With PBEsol on r2SCAN+rVV10 geometries, we obtain for a free-standing wurtzite (P6_3mc) ZnO(10-10) slab with 6 cation layers (p(2×1), clean surfaces, 1 substitutional In at Zn sites with 1 N at O sites per 34 Å² cell, dopants in the second cation layer from the surface) (remark: the same calculation in r2SCAN+rVV10 missed its lab check) an E(In at site) − E(In at mid-film), negative if favorable of -0.114 eV per In.